According to HSE06 on r2SCAN geometries, a Zn atom (bonded to 4 O; to 5 O without the defect; 2.98 Å from the defect) at interstitial H (charge -1; as H on metal; nearest metals Zn at 1.7 Å, In at 1.9 Å, Zn at 3.0 Å, Ga at 3.3 Å and Ga at 3.5 Å) in amorphous InGaZnO4 with a low mass density of 5.53 g cm⁻³ (remark: such values missed their lab check; a learned potential made the glass; usually not the lowest form at this charge; the sign means little, as η is near 1) has a ⁶⁷Zn quadrupolar coupling constant C_Q of 19.3 MHz.